Simulation summary

r2SCAN on HSE06 geometries predicts that a H interstitial in cubic yttrium oxide in Ia-3 (charge 0, spin 1/2, about C3 symmetry, nucleus: Y with 6 O at 2.26 to 2.33 Å and 1 H at 2.44 Å, 2.44 Å from the atom with the most spin, mean of 4 alike) (remark: this charge is never the stable one; the isotropic part lacks core polarization) has an isotropic part of the ⁸⁹Y hyperfine tensor of 7.87 MHz and an axial component b of the ⁸⁹Y hyperfine tensor (where A∥ = a + 2b) of -0.24 MHz.